r²SCAN+rVV10 gives a 180° domain wall on the (110) plane of Pca2_1 HfO2 (with the tetragonal pattern kept and the polar layers shifted by half a cell) a lav(Hf), domain interior of 2.143 Å, a ⟨d(Hf)⟩ at the DW of 2.171 Å and a mean Hf bond length at the transition state for domain-wall motion of 2.160 Å. r²SCAN+rVV10 gives the 180° domain wall on (010) in polar orthorhombic (Pca21) Hf0.5Zr0.5O2 (with the tetragonal pattern reversed and the polar layers in register, which is locally Pbca, cations ordered in planes that alternate along c) a lav(Hf), domain interior of 2.144 Å, a lav(Zr), domain interior of 2.159 Å, a ⟨d(Hf)⟩ at the DW of 2.142 Å, a ⟨d(Zr)⟩ at the DW of 2.158 Å, a mean Hf bond length at the transition state for domain-wall motion of 2.133 Å and a mean Zr bond length at the transition state for domain-wall motion of 2.148 Å.